Computed values

* Cr5B2P in I4/mcm: DFT-r2SCAN D_calc 6.45 g/cc, formation energy with respect to competing phases 11 meV/atom, E_coh per atom 4.50 eV atom⁻¹, DOS at the Fermi level 0.65 per eV per atom
* rubidium nickel antimonide RbNi4Sb12 in Im-3: DFT-r2SCAN D_calc 7.36 g/cc, formation energy with respect to competing phases 37 meV/atom, E_coh per atom 3.09 eV atom⁻¹, DOS at the Fermi level 0.65 per eV per atom
* intermetallic Hf5AgSn3 in P63/mcm: DFT-r2SCAN D_calc 11.96 g/cc, formation energy with respect to competing phases 25 meV/atom, E_coh per atom 5.33 eV atom⁻¹, DOS at the Fermi level 0.63 per eV per atom
* intermetallic ScRhAu2 in P4/mmm: DFT-r2SCAN D_calc 13.54 g/cc, DOS at the Fermi level 0.175 per eV per atom
* intermetallic Rb3Hg4Bi2 in C2/m: r²SCAN+rVV10 D_calc 7.46 g/cc, formation energy with respect to competing phases -9 meV/atom, E_coh per atom 1.53 eV atom⁻¹, DOS at the Fermi level 0.10 per eV per atom
* Ca2InSbN4 in Pmn21: DFT-r2SCAN D_calc 4.67 g/cc, formation energy with respect to competing phases 105 meV/atom, E_coh per atom 4.03 eV atom⁻¹
* Ra2HCl2F in P4/nmm: DFT-r2SCAN D_calc 5.89 g/cc, formation energy with respect to competing phases 0 meV/atom, E_coh per atom 4.12 eV atom⁻¹
* intermetallic PrGa5 in I4/mmm, spin-unpolarized: DFT-r2SCAN D_calc 6.76 g/cc, DOS at the Fermi level 0.212 per eV per atom
* GdMo2SbO9 in C2/c: r²SCAN+U D_calc 4.92 g/cc, formation energy with respect to competing phases 13 meV/atom
* B1 CaTe: DFT-r2SCAN D_calc 4.28 g/cc, formation energy with respect to competing phases -1004 meV/atom, E_coh per atom 4.10 eV atom⁻¹; vs experiment: density 4.33 g/cm³ (B1), cohesive energy 662 kJ/mol (heats of formation)
* nickel rhodium telluride NiRh2Te4 in C2/m: DFT-r2SCAN D_calc 8.48 g/cc, formation energy with respect to competing phases 55 meV/atom, E_coh per atom 3.88 eV atom⁻¹, DOS at the Fermi level 0.31 per eV per atom
* scandium nickel germanide ScNi3Ge2 in P63/mmc: DFT-r2SCAN D_calc 7.33 g/cc, formation energy with respect to competing phases 40 meV/atom, E_coh per atom 4.83 eV atom⁻¹, DOS at the Fermi level 0.56 per eV per atom
* BaSe2O5 in P21/c: DFT-r2SCAN D_calc 4.74 g/cc, formation energy with respect to competing phases -35 meV/atom, E_coh per atom 4.25 eV atom⁻¹
* 3R-LaCuO2: r²SCAN+U D_calc 5.36 g/cc, formation energy with respect to competing phases 4 meV/atom
* CdGaSbS in R3m: r²SCAN+rVV10 D_calc 5.21 g/cc, formation energy with respect to competing phases 14 meV/atom, E_coh per atom 3.04 eV atom⁻¹
* rhombohedral Cr2Se3 in R-3: DFT-r2SCAN D_calc 5.53 g/cc, formation energy with respect to competing phases -26 meV/atom, E_coh per atom 3.75 eV atom⁻¹, DOS at the Fermi level 0.03 per eV per atom; vs experiment: Cr2Se3 (M (monoclinic, I2/m), C2/m): density 5.84 g/cm³ (X-ray density); Cr2Se3 (phase not stated): cohesive energy 3.47 eV per atom (heats of formation)
* KNa4Cl5 in R-3m: r²SCAN+rVV10 D_calc 2.23 g/cc, formation energy with respect to competing phases 12 meV/atom, E_coh per atom 3.36 eV atom⁻¹
* sodium lanthanum oxide Na3LaO3 in P-31m: DFT-r2SCAN D_calc 3.88 g/cc, formation energy with respect to competing phases 131 meV/atom, E_coh per atom 4.35 eV atom⁻¹
* niobium gallium germanide NbGaGe in Cmcm: DFT-r2SCAN D_calc 7.99 g/cc, formation energy with respect to competing phases 12 meV/atom, E_coh per atom 4.73 eV atom⁻¹, DOS at the Fermi level 0.24 per eV per atom
* iridium silicide Ir3Si2 in P-3m1: DFT-r2SCAN D_calc 14.89 g/cc, formation energy with respect to competing phases -66 meV/atom, E_coh per atom 6.82 eV atom⁻¹, DOS at the Fermi level 0.20 per eV per atom; vs experiment: Ir3Si2 (hexagonal, P63/mmc): density 15.22 g/cm³
* Sc3ZnGa2 in P-3m1: DFT-r2SCAN D_calc 5.08 g/cc, formation energy with respect to competing phases 22 meV/atom, E_coh per atom 3.79 eV atom⁻¹, DOS at the Fermi level 0.52 per eV per atom
* Ba2Sr2As2O in I4/mmm: DFT-r2SCAN D_calc 4.92 g/cc, formation energy with respect to competing phases -59 meV/atom, E_coh per atom 4.20 eV atom⁻¹
* calcium phosphide CaP2 in Pna21: DFT-r2SCAN D_calc 2.25 g/cc, formation energy with respect to competing phases 163 meV/atom, E_coh per atom 3.74 eV atom⁻¹
* magnesium nickel boride Mg2Ni6B in Fm-3m: DFT-r2SCAN D_calc 6.79 g/cc, formation energy with respect to competing phases 8 meV/atom, E_coh per atom 4.40 eV atom⁻¹, DOS at the Fermi level 0.78 per eV per atom
* strontium tin oxide Sr3Sn2O7 in Cmcm: DFT-r2SCAN D_calc 5.97 g/cc, formation energy with respect to competing phases 1 meV/atom, E_coh per atom 5.22 eV atom⁻¹
* nickel iridium oxide NiIrO4 in I41md: DFT-r2SCAN D_calc 8.81 g/cc, formation energy with respect to competing phases -2 meV/atom, E_coh per atom 4.82 eV atom⁻¹, DOS at the Fermi level 0.32 per eV per atom
* FeCo5Ga2 in I4/mmm: DFT-r2SCAN D_calc 8.78 g/cc, formation energy with respect to competing phases 40 meV/atom, E_coh per atom 4.38 eV atom⁻¹, DOS at the Fermi level 0.37 per eV per atom
* pseudobrookite MgTi2O5: r²SCAN+U D_calc 3.64 g/cc, formation energy with respect to competing phases -1 meV/atom; vs experiment: density 3.66 g/cm³ (theoretical full density)
* intermetallic TbPtCdIn4 in P4/mmm: DFT-r2SCAN D_calc 9.59 g/cc, DOS at the Fermi level 0.276 per eV per atom
* V3Si2O8 in Pc: r²SCAN+U D_calc 4.25 g/cc, formation energy with respect to competing phases 26 meV/atom
* intermetallic Fe15Pd in Pm-3m: DFT-r2SCAN D_calc 8.19 g/cc, formation energy with respect to competing phases 1 meV/atom, E_coh per atom 4.65 eV atom⁻¹, DOS at the Fermi level 0.66 per eV per atom
* 2H-MoSe2 in P63/mmc: rev-vdW-DF2 D_calc 6.85 g/cc, formation energy with respect to competing phases -266 meV/atom; vs experiment: density 6.9 g/cm³ (2H)